Calculated properties

crystal  symmetry  method  result
Ga6RuSr  P4/mmm  DFT-r2SCAN  average partial charge on strontium by Bader partitioning 1.34 e; average partial charge on ruthenium by Bader partitioning -0.94 e; average partial charge on gallium by Bader partitioning -0.07 e
Al4Ti2Hf3  C2/m  DFT-r2SCAN  average partial charge on hafnium by Bader partitioning 0.80 e; average partial charge on titanium by Bader partitioning 0.75 e; average partial charge on aluminum by Bader partitioning -0.98 e